## amorphous HfO<sub>2</sub> film surface with an areal OH density of 6.7/nm², reaction O-H* + Hf(MeCp)2Me2 → O-Hf(MeCp)2Me* + CH4 (Hf(MeCp)2Me2 = dimethylbis(methylcyclopentadienyl)hafnium) at a full inhibitor layer of bis(dimethylamino)dimethylsilane (bound by SiMe2(NMe2)2 + H* → SiC4H12N* + C2H7N; 1.7 per nm²), 1.19 nm² periodic slab, gas held at 10 Pa
transition-state theory on rev-vdW-DF2//r2SCAN+rVV10 results
remark: not checked against measurements; crowded by its periodic images; one patch of a glass that a learned potential made; with estimated vibrations
Arrhenius activation energy of the reaction from the adsorbed state (250 °C): 1.84 eV
log10 of the rate constant of the reaction from the adsorbed state in s⁻¹ (250 °C): -6.4

## gas-phase reaction HN(CH3)2 + SiH(NH2)3 → H2 + Si(NH2)3(N(CH3)2), second reactant: a molecular model of a hydride on nitride; surface modeled: silicon nitride
ωB97M-V//ωB97X-D3(BJ) results
Eckart tunneling factor at the highest transition state (100 °C): 3.6
Eckart tunneling factor at the highest transition state (200 °C): 2.1
Eckart tunneling factor at the highest transition state (300 °C): 1.6
Eckart tunneling factor at the highest transition state (400 °C): 1.4

## α-quartz SiO2(0001) with 9.7 geminal silanols per nm², recoil ejection of OH from the surface, one run with OH recoiling as a unit at an initial 8.136 eV along the outward normal, bound to the surface by 1 O–Si bond, its O starting 0.01 Å below the uppermost atom, 1.44 nm² supercell at 0 K
r2SCAN molecular dynamics results
gain in potential energy (at 5.76 fs): 1.29 eV
gain in potential energy (at 12.32 fs): 3.14 eV
gain in potential energy (at 20.32 fs): 4.69 eV
gain in potential energy (at 29.32 fs): 5.68 eV
gain in potential energy (at 42.82 fs): 6.29 eV
gain in potential energy (at 57.82 fs): 6.68 eV

## perovskite polymorph of CaTiO<sub>3</sub>, pseudomorphic (001) layer, equibiaxial strain -1%, crystal symmetry P21/m, pseudocubic axis convention a ≤ b
DFT-LDA results
remark: not checked against measurements; functionals disagree on whether it's polar
ionic polarization from formal charges: 0.0 μC/cm²

## amorphous multicomponent oxide with In, Ga and Zn cations in a mole ratio of 1:2:1, O atom (bonded to 4 Ga; to 3 Ga without the defect; 3.43 Å from the defect) at an O vacancy (charge +2; the missing O was bonded to 2 Ga and 1 Zn; nearest metals Zn at 2.2 Å, Ga at 2.3 Å, Ga at 2.6 Å, Zn at 3.3 Å and Zn at 3.5 Å)
r²SCAN results
remark: not checked against measurements; a learned potential made the glass; without the cell's charged background, about 0.2 eV higher per unit of positive charge; with the core hole its sign may differ
initial-state O 1s binding-energy shift (relative to its element's mean in the defect-free film): 0.46 eV
initial-state O 1s binding-energy shift (relative to the same atom without the defect): 0.14 eV

## 4H-SiC in P63mc, N on C's site next to a vacancy of Si, 4H polytype, charge 0, spin 3/2, on the hexagonal site of C and the quasi-cubic site of Si, about Cs symmetry, nucleus: C with 4 Si at 1.88 to 1.90 Å, 2.92 Å from the atom with the most spin, mean of 3 alike
HSE results
remark: a state with opposed spins is lower; not HSE06's ground state
principal ¹³C hyperfine value (smallest in size): 5.36 MHz
principal ¹³C hyperfine value (middle in size): 5.45 MHz
principal ¹³C hyperfine value (largest in size): 10.3 MHz
core-polarization part of the isotropic ¹³C hyperfine coupling: -1.56 MHz

## aqueous-phase ligand exchange [Zn(H<sub>2</sub>O)<sub>6</sub>]²⁺ + CHN<sub>4</sub>⁻ → [Zn(CHN<sub>4</sub>)(H<sub>2</sub>O)<sub>5</sub>]⁺ + H<sub>2</sub>O, ligand, in any protonation state: tetrazolate
r2SCAN-D4/SMD//B3LYP-D4 with no outer waters results
remark: the same calculation in ωB97M-V/SMD missed its lab check; the method's mean absolute error on like measurements is 8.8 log units
log10 of the binding constant at 25 °C: 5.1

## aqueous-phase complexation reaction NbO(OH)3(H2O)2 + C2H4O2 ⇌ NbO(C2H3O2)(OH)2(H2O) + 2 H2O, ligand, in any protonation state: acetate
ωB97M-V/SMD//B3LYP-D4 with no outer waters results
remark: not checked against measurements, and ωB97M-V/SMD's mean absolute error on binding constants is 8.1 log units
log10 of the equilibrium constant at 25 °C: 3.5
standard Gibbs energy of reaction at 25 °C: -19.8 kJ/mol

## first transition state in the aqueous cleavage of the Ti-N bond of Ti(OH)3-NHTi(OH)3 (a cluster model of the oxidised surface of a nitride of Ti) by HF with H3O⁺, 3 further explicit waters, etchant at 1 mol/L, its parts already together, a path on which the metal first binds the new group; at this point: Ti-F forms
B3LYP-D4/C-PCM results
Ti-N distance (bond to the leaving group): 2.047 Å
magnitude of the imaginary frequency: 123 cm-1
Ti-F distance (forming bond): 2.843 Å
angle between the forming bond and the bond to the leaving group: 74 degrees

## cubic elemental silicon in Fd-3m, cubic, C interstitial at the interstitial-type Frank partial dislocation, Burgers vector 1/3⟨111⟩, line along ⟨110⟩, fault plane (111), core structure: 5/7 ring, with every atom fourfold, one defect per 15.4 Å of line
r²SCAN results
remark: this method missed its lab check
binding energy to the dislocation (positive if they attract, charge 0): 2.61 eV

## Mo(110) (clean surface), reaction MoCl5 → MoCl4* + Cl* at a full inhibitor layer of ethanethiol (bound by EtSH → C2H5S* + ½ H2; 5.9 per nm²), lateral cell area: 1.54 nm²
rev-vdW-DF2//r2SCAN+rVV10 results
remark: not checked against measurements; the inhibitors move aside, over an unknown barrier; the top may be a constrained point on the way into the layer
transition-state energy (relative to the separated reactants): -0.54 eV

## amorphous InGaZnO4, 24 Ga atoms, defect-free, quenched sample 1
r²SCAN results
remark: not checked against measurements; a learned potential made the glass
standard deviation over atoms of the initial-state Ga 1s shift: 0.20 eV
lowest initial-state Ga 1s binding-energy shift (relative to their mean): -0.43 eV
highest initial-state Ga 1s binding-energy shift (relative to their mean): 0.43 eV

## wurtzite AlN in P63mc, Si on N's site, charge -1, no free-carrier scattering, 1e20 defects/cm³, 300 K, relaxation-time approximation
PBEsol (partly with r2SCAN force constants) + T-matrix and Boltzmann transport results
remark: the same calculation in r2SCAN missed its lab check on dopants that give free carriers; the defect's scattering is probably a little low; the change in the bonds probably reaches beyond the atoms calculated
phonon frequency (below which 50% of the heat is carried): 3.2 THz
phonon mean free path (below which 50% of the heat is carried): 270 nm

## W(110) (clean surface), reaction Mo(CO)6 → Mo(CO)5* + CO* at a full inhibitor layer of benzaldehyde (bound by benzaldehyde → C7H5O* + ½ H2; 2.0 per nm²), less one molecule per cell,, 1.48 nm² periodic slab, gas held at 10 Pa
transition-state theory on r2SCAN+rVV10 results
remark: not checked against measurements; from a constrained structure, not a true saddle; with estimated vibrations
log10 of the prefactor of the reaction from the adsorbed state in s⁻¹ (250 °C): 13.1
log10 of the rate constant of the reaction from the adsorbed state in s⁻¹ (250 °C): 12.5

## P21/c Hf<sub>0.5</sub>Zr<sub>0.5</sub>O<sub>2</sub> with 3.12% of the cations replaced by Y and 3.12% by Ta, unstressed, disorder represented by a single Hf<sub>15</sub>Zr<sub>15</sub>YTaO<sub>64</sub> quasirandom cell
HSE06 on r2SCAN+rVV10 geometries results
remark: not checked against measurements
computed band gap (counting any defect levels): 5.22 eV

## the reaction Ti(NH3)CpCl3* → Ti(HCl)(NH2)CpCl2* on N/Ti-terminated TiN(100)
rev-vdW-DF2 results
remark: this method missed its lab check; probably too high; only an estimate, as no saddle converged
activation barrier from the adsorbed reactant: 2.93 eV

## otherwise H-covered Ge(001)-2×1, reaction H2O(g) → OH* + H* (dissociative adsorption) at the two atoms of one dimer (bare Ge and bare Ge), 2.56 nm² cell
transition-state theory on HSE06-D3(BJ)//r2SCAN+rVV10 with a ωB97M-V cluster correction results
remark: r2SCAN+rVV10 missed its lab check on barriers
log10 of the rate of crossing the barrier in s⁻¹ (from the gas at 1 Torr, per free site, 300 °C): 0.1
log10 of the rate of crossing the barrier in s⁻¹ (from the gas at 1 Torr, per free site, 400 °C): 0.4
log10 of the rate of crossing the barrier in s⁻¹ (from the gas at 1 Torr, per free site, 500 °C): 0.7
log10 of the rate constant of crossing the barrier in s⁻¹ (from the adsorbed state, 300 °C): 5.1
log10 of the rate constant of crossing the barrier in s⁻¹ (from the adsorbed state, 400 °C): 6.1
log10 of the rate constant of crossing the barrier in s⁻¹ (from the adsorbed state, 500 °C): 6.9

## the reaction Rh(EtCp)(chd)* → Rh(cyclo[CH2CHCHCHCHCH])(EtCp)* + H* on Rh(211), chd: 1,3-cyclohexadiene
harmonic transition-state theory on RPBE//rev-vdW-DF2 results
remark: a bond is so stretched that an adsorbate may be little more than its pieces; further bonds break past the saddle
log10 of the backward rate constant in s⁻¹ (300 °C, per site at unit coverages): -6.5

## Ru(0001) (clean surface), reaction Ru(dmbd)(CO)3 → C9H9O3Ru* + H* (by C-H scission; Ru(dmbd)(CO)3 = tricarbonyl(2,3-dimethylbutadiene)ruthenium) at a full inhibitor layer of acetylacetone (enol) (bound by Hacac → C5H7O2* + ½ H2; 2.5 per nm²), less one molecule per cell,, 1.57 nm² periodic slab, gas held at 10 Pa
transition-state theory on r2SCAN+rVV10 results
remark: not checked against measurements; assumes that the H is carried off; the inhibitors move aside, over an unknown barrier; with estimated vibrations
log10 of the net rate per site in s⁻¹, ignoring competing reactions (150 °C): 4.0
log10 of the net rate per site in s⁻¹, ignoring competing reactions (250 °C): 3.1
log10 of the net rate per site in s⁻¹, ignoring competing reactions (350 °C): 2.2

## an isolated pair of neutral B and Tl atoms, lowest electronic state found, relative to the separate atoms
scalar-relativistic MP2 results
remark: not checked against measurements; lacks spin-orbit coupling, which matters here
interaction energy (0.8 Å apart): 137.8 eV
interaction energy (0.9 Å apart): 85.05 eV
interaction energy (1 Å apart): 53.74 eV
interaction energy (1.1 Å apart): 34.40 eV
interaction energy (1.2 Å apart): 22.02 eV
interaction energy (1.3 Å apart): 13.94 eV

## wurtzite AlN with B on 16.7% of the cation sites, (0001) film at +2% biaxial strain, one quasi-random Al40B8N48 cell
GGA-PBEsol results
remark: the same calculation in HSE06 missed its lab check
computed band gap (counting any defect levels): 3.89 eV

## bare α-Al2O3(0001), surface O atom (bonded to Al, and to Mo of the adsorbate; 0.9 Å above the adsorbate-free surface's top heavy atom) beside intact adsorbed MoOCl4, coverage 0.73 per nm²
r2SCAN ΔSCF on r2SCAN+rVV10 geometries results
remark: its lab check passed, but had no case like this; partly dissociated, with a bond stretched by over 18%; a bond of the surface opens
initial-state part of the O 1s shift (relative to the substrate's own line): 2.96 eV

## L12 Al<sub>3</sub>Li, no grain boundaries, completely diffuse surface scattering, orientation average
PBEsol + a Boltzmann size-effect model results
remark: not checked against measurements; its bulk resistivity comes from a calculation that missed its lab check
thin-film resistivity at 295 K (5 nm thick): 11.8 μΩ cm
thin-film resistivity at 295 K (10 nm thick): 8.46 μΩ cm
thin-film resistivity at 295 K (20 nm thick): 6.58 μΩ cm
thin-film resistivity at 295 K (50 nm thick): 5.38 μΩ cm

## gas-phase reaction SiCl2(thf) → SiCl2 + THF, thf: tetrahydrofuran
a collision-limit estimate on CCSD(T)//PBE0-D3(BJ) results
remark: not checked against measurements
log10 of an upper bound on the high-pressure rate constant in s⁻¹ (200 °C): 10.1
log10 of an upper bound on the high-pressure rate constant in s⁻¹ (300 °C): 11.5
log10 of an upper bound on the high-pressure rate constant in s⁻¹ (400 °C): 12.5

## interstitial H near the interface of pseudomorphic Si0.5Ge0.5 on Si(001), 1.4 Å into the Si0.5Ge0.5 from interface 1, bonded to 1 Ge + 1 Si at charge +1, bonded to 1 Si at charge -1
r²SCAN results
remark: one site in one model; its depth differs with its charge; the same calculation in HSE06 missed its lab check
effective correlation energy U (charge 0): -0.35 eV

## the reaction CHC* → C2* + H* on Al-terminated Al3Ta(110)
optB88-vdW//rev-vdW-DF2 results
remark: not checked against measurements
reaction energy (each species adsorbed separately): 0.74 eV

## scission of chemisorbed CH<sub>2</sub>C(CH)CH into adsorbed CH<sub>2</sub>C(C)CH and adsorbed H on CsCl-type RuSi(110) with Ru/Si termination
harmonic transition-state theory on rev-vdW-DF2 results
remark: this method missed its lab check on barriers
log10 of the forward rate constant in s⁻¹ (200 °C): 7.9
log10 of the forward rate constant in s⁻¹ (300 °C): 8.8
log10 of the forward rate constant in s⁻¹ (400 °C): 9.4
log10 of the backward rate constant in s⁻¹ (300 °C, per site at unit coverages): 10.7

## Al<sub>0.67</sub>Sc<sub>0.33</sub>N, layered hexagonal, buckling suppressed by constraint, B dopant on 4.17% of cation sites, unstressed, disorder represented by a single Al<sub>30</sub>Sc<sub>16</sub>B<sub>2</sub>N<sub>48</sub> quasirandom cell
DFT-LDA results
remark: not checked against measurements
lattice constant a: 3.379 Å
lattice constant c: 4.278 Å

## cubic copper in Fm-3m, cubic, substitutional-interstitial W-H pair (W on the Cu site), separated by 4.04 Å, 1 host atom adjacent to both, 6 Cu around H, 108-site supercell
PBEsol on rescaled r2SCAN geometries results
remark: not checked against measurements
binding energy (positive if they attract): 0.043 eV

## Pca2₁ Hf<sub>0.5</sub>Zr<sub>0.5</sub>O<sub>2</sub> with 6.25% Mg on cation sites, compensated by vacancies on 3.12% of O sites, (001) film, +2% biaxial strain, Hf<sub>15</sub>Zr<sub>15</sub>Mg<sub>2</sub>O<sub>62</sub> SQS cell, single domain, axis 1 = long axis, axis 3 ∥ P (fluorite reference)
r2SCAN+rVV10 results
remark: not checked against measurements
elastic constant C11: 266 GPa
elastic constant C22: 354 GPa
elastic constant C33: 361 GPa
elastic constant C23: 112 GPa
elastic constant C13: 81 GPa
elastic constant C12: 82 GPa

## the gas-phase reaction Ni(tfac)2 → Ni(tfac) + tfac, tfac: trifluoroacetylacetonato
ωB97M-V//PBE0-D3(BJ) results
remark: not checked against measurements; spin-contaminated; a ground state's spin is unsure
bond dissociation enthalpy at 298 K: 365.6 kJ/mol
Gibbs energy of reaction at 298 K and 1 bar: 296 kJ/mol
Gibbs energy of reaction at 500 K and 1 bar: 246 kJ/mol
Gibbs energy of reaction at 700 K and 1 bar: 196 kJ/mol

## gaseous RhF(NH2), name: amidofluororhodium
r2SCAN-D4//ωB97X-D3(BJ) results
remark: not checked against measurements; a ground state's spin is unsure
vertical ionization energy: 9.07 eV
adiabatic ionization energy: 8.83 eV
vertical electron affinity: 1.85 eV
adiabatic electron affinity: 1.94 eV